According to r²SCAN, Co6SrS8 (space group R-3) has a field gradient Vzz (Sr) of -6.76 ×10²¹ V/m², a field gradient's asymmetry (Sr) of 0.03, a quadrupole coupling size (Sr) of 49.9 MHz, a highest NQR line (Sr) of 8.31 MHz, a field gradient Vzz (Co) of -3.03 ×10²¹ V/m² and a field gradient's asymmetry (Co) of 0.19.

According to r2SCAN+U, Fe3Mg2O8 (space group C2/m) has a field gradient Vzz (Mg) of -0.75 ×10²¹ V/m², a field gradient's asymmetry (Mg) of 0.24, a quadrupole coupling size (Mg) of 3.62 MHz and a highest NQR line (Mg) of 1.08 MHz.

According to r²SCAN, RuCoP4 (space group P2/m) has a field gradient Vzz (Co) of -1.56 ×10²¹ V/m², a field gradient's asymmetry (Co) of 0.85, a quadrupole coupling size (Co) of 15.8 MHz, a highest NQR line (Co) of 3.13 MHz, a field gradient Vzz (Ru) of 17.2 ×10²¹ V/m² and a field gradient's asymmetry (Ru) of 0.91.

According to r2SCAN+rVV10, Y6SnSi2Te3 (space group C2/m) has a field gradient Vzz (Sn) of 3.80 ×10²¹ V/m², a field gradient's asymmetry (Sn) of 0.34, a field gradient Vzz (Si) of 0.21 ×10²¹ V/m² and a field gradient's asymmetry (Si) of 0.25.

At the r²SCAN level, InNiMg4 (space group Immm) shows a field gradient Vzz (Ni) of -2.29 ×10²¹ V/m², a field gradient's asymmetry (Ni) of 0.23, a quadrupole coupling size (Ni) of 8.98 MHz, a highest NQR line (Ni) of 4.53 MHz, a field gradient Vzz (In) of -4.16 ×10²¹ V/m² and a field gradient's asymmetry (In) of 0.91.

At the r²SCAN level, Ir2AgB2 (space group I4/mmm) shows a field gradient Vzz (Ag) of 4.29 ×10²¹ V/m², a field gradient's asymmetry (Ag) of 0.00, a field gradient Vzz (B) of -1.44 ×10²¹ V/m², a field gradient's asymmetry (B) of 0.00, a quadrupole coupling size (B) of 1.41 MHz and a highest NQR line (B) of 0.705 MHz.

At the r²SCAN level, Bi2CaO5 (space group Cmcm) shows a field gradient Vzz (Ca) of 1.75 ×10²¹ V/m², a field gradient's asymmetry (Ca) of 0.41, a quadrupole coupling size (Ca) of 1.73 MHz, a highest NQR line (Ca) of 0.363 MHz, a field gradient Vzz (Bi) of -18.8 ×10²¹ V/m² and a field gradient's asymmetry (Bi) of 0.47.

According to r2SCAN+rVV10, Rb5KBi2 (space group P-6m2) has a field gradient Vzz (K) of 3.28 ×10²¹ V/m², a field gradient's asymmetry (K) of 0.00, a quadrupole coupling size (K) of 4.78 MHz and a highest NQR line (K) of 2.39 MHz.